| compound | space group | case | theory | result |
|---|---|---|---|---|
| rhombohedral Ti4C3 | R-3m, no. 166 | - | SevenNet-l3i5 (machine-learned potential) | G_VRH 103.4 GPa; VRH Young's modulus 261.1 GPa; c11 387.6 GPa; c12 99.06 GPa; c13 89.60 GPa; c33 322.8 GPa |
| orthorhombic Ba2ZnAl | Imm2, no. 44 | - | r2SCAN+SOC | ⟨vF⟩ 3.863 10⁵ m/s |
| orthorhombic VCo5Ga6 | Immm, no. 71 | (010) biaxial strain, ε = +2% | SevenNet-l3i5 (machine-learned potential) | volume 12.4 Å³ per atom |
| orthorhombic Fe2Pd3Pt2Ni | Amm2, no. 38 | - | SOGGA | density of states N(E) averaged over approximately EF ± 0.2 eV 1.046 states/eV per atom; near-EF spin polarization -36.97 %; maximum atom-resolved spin moment 2.921 μB |
| ScIn3N4 | P-43m | - | RS-DDH | theoretical energy gap 2.01 eV |
| monoclinic C6H4BrNO | P2_1/c, no. 14 | at a pressure of 2 GPa | SCAN0 | theoretical direct band gap 4.953 eV |
| trigonal PdIr2Si2 | P-3m1, no. 164 | - | r2SCAN | density of states N(E) averaged over approximately EF ± 0.2 eV 0.520 states/eV per atom; c11 311.1 GPa; c12 213.8 GPa; c13 177.0 GPa; c33 196.5 GPa; c44 17.29 GPa |
| rhombohedral HfInS2 | R-3m, no. 166 | - | r2SCAN | D_calc 6.056 g cm⁻³; mean NN distance 2.649 Å; cell parameter a 3.553 Å; c-axis lattice parameter 26.89 Å; average distance from the S site to its 3 nearest neighbors 2.534 Å |